DFT results

We ran PBEsol on Zn3SnSe4 (R3m) (remark: without LO-TO splitting) and found that its top optical phonon is 220 cm-1.